DFT results

tetragonal ordered AlSb0.5As0.5 (P-4m2, #115), phosphorus-for-antimony substitution (PSb), ordered alloy
functional: HSE06
d_NN(P–Al) at q = 0: 2.42 angstrom
phosphorus displacement from the lattice site in the 0 charge state: 0.01 angstrom